Computed values

crystal & symmetry & system & functional & remark & result \\
\hline
CuMoO4-III & P-1 & (010) surface, 9.7 Å film & r2SCAN meta-GGA & not the ground state; doubtful: two programs disagree under PBEsol & largest local spin magnetic moment μ$_{spin}$ 0.699 μB \\
WMoSTe$_3$ & P3m1 & neutral vacancy on the W sublattice (next to 3 S and 3 Te), cell size N$_{atoms}$ = 48 & HSE06 hybrid DFT & - & calculated HOMO-LUMO energy gap ΔE$_{HL}$ 0.097 eV \\
MgCd$_3$Te$_4$ & P$\bar{4}$3m & Cd-site Cu, site fraction 1/12 & DD-r2SCANH & doubtful & total magnetic moment per cell 1 μB; largest local spin magnetic moment μ$_{spin}$ 0.230 μB \\
HfTiV2O8 & Cmmm & - & DFT (PBEsol) & - & E$_{form}$ -2.81 eV/atom \\
Hf3ZrS7Se & Pm & neutral S vacancy (site 1 of 7), 24-atom cell & MS1 & doubtful: the moment doesn't fit the electron count, so bands are partly filled on this k-mesh & calculated largest eigenvalue gap in the neighborhood of the Fermi level 0.265 eV; calculated HOMO-LUMO energy gap ΔE$_{HL}$ 0.000 eV \\
(001) NaSO$_2$ surface & P2/c & 5.8 Å thick film & DFT-LDA & doubtful: it includes the strain energy of another functional's geometry & E$_{surf}$ 0.29 J/m² \\
LaPuBr6 & P-3 & - & DFT (PBEsol) & - & atomic volume 29.2 Å^3/atom \\
KCN$_6$O$_2$ & P$\bar{1}$ & C-site P, site fraction 1/4 & DFT (PBEsol) & - & substitution energy E$_{sub}$ 1.64 eV \\